{"compound": "CsH2F3", "space_group": "No. 19", "method": "DFT (r2SCAN)", "hole effective mass along a [m0]": 29, "m_h* along c [m0]": 33}
{"compound": "TlLaGeS4", "space_group": "No. 11", "method": "r2SCAN+rVV10", "m_h* along b [m0]": 0.33, "hole effective mass along a [m0]": 3.2, "hole effective mass perpendicular to the ab plane [m0]": 20}
{"compound": "Ca4Nb2O9", "space_group": "No. 2", "method": "DFT (r2SCAN)", "m_h at 3° to [100] [m0]": 4.0, "hole mass m_h at 20° off the b-axis [m0]": 35}
{"compound": "NaLiPdO2", "space_group": "No. 44", "method": "DFT (r2SCAN)", "hole effective mass along a [m0]": 1.3, "m_h* along c [m0]": 2.4, "m_h* along b [m0]": 7.0}
{"compound": "Al11O15N", "space_group": "P1", "method": "DFT (r2SCAN)", "effective mass of holes at 11° to the bc-plane normal [m0]": 1.4, "hole effective mass at 32° from the c axis [m0]": 7.2, "hole mass m_h at 29° off the b-axis [m0]": 50}
{"compound": "C14H14CdN4S2", "space_group": "No. 14", "method": "r2SCAN+rVV10", "effective mass of holes in a direction inclined at 18° to [101] [m0]": 1.1, "effective mass of holes in a direction inclined at 9° to [10−1] [m0]": 3.2, "m_h* along b [m0]": 6.0}
{"compound": "GdInBr6", "space_group": "No. 5", "method": "r2SCAN+rVV10", "effective mass of holes in a direction inclined at 14° to [101] [m0]": 0.93, "effective mass of holes in a direction inclined at 12° to [10−1] [m0]": 3.8, "m_h* along b [m0]": 9.9}
{"compound": "C8H5BrCl3N3", "space_group": "No. 11", "method": "r2SCAN+rVV10", "m_h* along b [m0]": 6.7, "effective mass of holes in a direction inclined at 7° to [101] [m0]": 35}
{"compound": "K3TaSe4", "space_group": "No. 62", "method": "r2SCAN+rVV10", "m_h* along b [m0]": 1.4, "hole effective mass along a [m0]": 1.7, "m_h* along c [m0]": 3.5}
{"compound": "BaIn2O4", "space_group": "No. 14", "method": "DFT (r2SCAN)", "m_h* along b [m0]": 0.69}
{"compound": "Sr2Cu2S3", "space_group": "C2/m", "method": "DFT (r2SCAN)", "m_h* along b [m0]": 0.63, "m_h at 6° to [100] [m0]": 1.0, "hole mass 6° off the ab-plane normal [m0]": 8.1}
{"compound": "Ba2InMoO6", "space_group": "R-3m", "method": "r2SCAN+U", "m_h (∥ ab) [m0]": 3.8, "m_h* along c [m0]": 36}
{"compound": "Mg(VO)2(PO4)2·4H2O", "space_group": "No. 87", "method": "r2SCAN+U", "m_h (∥ ab) [m0]": 4.9, "m_h* along c [m0]": 38}
{"compound": "K2Na2Sb2F10·3H2O", "space_group": "No. 63", "method": "DFT (r2SCAN)", "m_h* along b [m0]": 8.9, "hole effective mass along a [m0]": 9.6, "m_h* along c [m0]": 11}
{"compound": "Gd3NbO4S3", "space_group": "No. 33", "method": "DFT (r2SCAN)", "hole effective mass along a [m0]": 0.46, "m_h* along b [m0]": 5.3, "m_h* along c [m0]": 7.0}
{"compound": "Cs2MoS4", "space_group": "No. 62", "method": "r2SCAN+rVV10", "m_h* along b [m0]": 1.6, "m_h* along c [m0]": 2.5, "hole effective mass along a [m0]": 7.7}
{"compound": "C11H19NO6", "space_group": "No. 2", "method": "r2SCAN+rVV10", "effective mass of holes in a direction inclined at 16° to [011] [m0]": 3.3, "effective mass of holes in a direction inclined at 9° to [01−1] [m0]": 7.5}
{"compound": "C20H28Cd3N2O20", "space_group": "No. 2", "method": "r2SCAN+rVV10", "hole effective mass at 2° from the c axis [m0]": 3.7, "hole effective mass at 12° from the normal to the ac plane [m0]": 17}
{"compound": "Ba4Si3Br2", "space_group": "No. 14", "method": "r2SCAN+rVV10", "hole effective mass at 3° from the c axis [m0]": 0.71, "effective mass of holes at 3° to the bc-plane normal [m0]": 1.9, "m_h* along b [m0]": 3.2}
{"compound": "SiH2S", "space_group": "No. 59", "method": "r2SCAN+rVV10", "m_h* along b [m0]": 2.2, "m_h* along c [m0]": 2.3, "hole effective mass along a [m0]": 3.5}
{"compound": "Na3VOS3", "space_group": "No. 62", "method": "DFT (r2SCAN)", "m_h* along b [m0]": 3.0, "m_h* along c [m0]": 5.5, "hole effective mass along a [m0]": 7.1}
{"compound": "C7H8S", "space_group": "No. 14", "method": "r2SCAN+rVV10", "hole mass 9° off the ab-plane normal [m0]": 2.1, "m_h at 9° to [100] [m0]": 3.4}
{"compound": "B-Ta2O5", "space_group": "No. 15", "method": "DFT (r2SCAN)", "m_h* along b [m0]": 2.2, "hole effective mass at 5° from the c axis [m0]": 4.8, "effective mass of holes at 5° to the bc-plane normal [m0]": 12}
{"compound": "C14H14Cl2Sn", "space_group": "No. 15", "method": "r2SCAN+rVV10", "hole effective mass along [101] [m0]": 0.94, "m_h* along b [m0]": 0.99}